Calculated properties

With r²SCAN+D3(BJ)-ATM, we obtain for Sn2 Sr1 Zn1 in P2₁/m, No. 11 a density of states within about 0.2 eV of the Fermi level of 0.222 states/eV per atom.

With HISS+SOC, we obtain for the (100) face of Au1 Mg1 Zn2 in I4/mmm, No. 139 (film thickness 4.0 Å) (remark: doubtful) a density of states within about 0.2 eV of the Fermi level of 0.276 states/eV per atom.

Calculations on the (101) face of Sn1 V2 in I4/mmm, No. 139 (film thickness 15.2 Å) with LDA yield a density of states within about 0.2 eV of the Fermi level of 0.858 states/eV per atom.

With LDA, we obtain for the (010) surface of CaAgGe2 in P21/m (6.4 Å film) a density of states within about 0.2 eV of the Fermi level of 0.343 states/eV per atom.

With LDA, we obtain for Au1 Pd1 Ti1 in I4mm, No. 107 a density of states within about 0.2 eV of the Fermi level of 0.542 states/eV per atom and a mean Fermi velocity of 3.510 10⁵ m/s.

Calculations on the (110) face of Au2 Ba1 Ca2 in Cmc2₁, No. 36 (film thickness 8.3 Å) with HSE03+SOC (remark: doubtful) yield a density of states within about 0.2 eV of the Fermi level of 0.680 states/eV per atom.

With vdW-DF3-opt1, we obtain for the (110) surface of Nb2W6Mo3 in C2/m (13.2 Å film) a density of states within about 0.2 eV of the Fermi level of 0.669 states/eV per atom.

Calculations on the (001) surface of BaPdSn in P213 (14.2 Å film) with GGA-PBEsol yield a density of states within about 0.2 eV of the Fermi level of 0.528 states/eV per atom.

With MGGAC, we obtain for the (110) face of lanthanum antimonide in P4/mmm, No. 123 (film thickness 11.7 Å) (remark: doubtful) a density of states within about 0.2 eV of the Fermi level of 0.425 states/eV per atom.

With LDA, we obtain for La1 Mg8 in I4/mmm, No. 139 a density of states within about 0.2 eV of the Fermi level of 0.432 states/eV per atom.

Calculations on the (110) face of Mo1 Re1 S2 Te2 in Imm2, No. 44 (film thickness 15.0 Å) with GGA-PBEsol yield a density of states within about 0.2 eV of the Fermi level of 0.339 states/eV per atom.

With r²SCAN+SOC, we obtain for the (112̄0) face of Hf1 P2 Y1 in R3̄m, No. 166 (film thickness 7.6 Å) a density of states within about 0.2 eV of the Fermi level of 0.407 states/eV per atom.